| crystal | case | functional | remark | result |
|---|---|---|---|---|
| reaction Ir(Me-amd)(CO)2* → Ir(CO)2* + Me-amd* on Ir(111) precovered with 1.9 Me-amd per nm² | 1.61 nm² cell, Me-amd: N,N'-dimethylacetamidinate | RPBE//rev-vdW-DF2 | DFT didn't follow the whole path; the top lies below the separated reactants or products | saddle-point energy with respect to the gaseous reactant 0.29 eV; change in transition-state energy from the clean surface, with both energies relative to the gas 0.94 eV |
| formation of Ru(CH2CHCHCH2)(CO)2* and CO* from Ru(CH2CHCHCH2)(CO)3* on ruthenium (0001) precovered with NH at an areal density of 7.5 × 10¹⁴ cm⁻² | 1.59 nm² cell | rev-vdW-DF2 | this method missed its lab check on clean surfaces' barriers; the layer has a lower arrangement that the search missed | saddle-point energy with respect to the gaseous reactant -2.65 eV |